First-principles data

Q: What does rev-vdW-DF2 give for a sheet of orthorhombic GeS in Pnma (1 layer) (remark: doubtful)?
A: The cleavage energy is 0.52 J/m².

Task: estimate the PBE+D3(BJ) result for monoclinic ordered Ta0.5Nb0.5WSe3.5Te0.5 in Cm.
Answer: mean distance from Nb to its 6 nearest neighbours 2.585 Å and mean distance from Ta to its 6 nearest neighbours 2.613 Å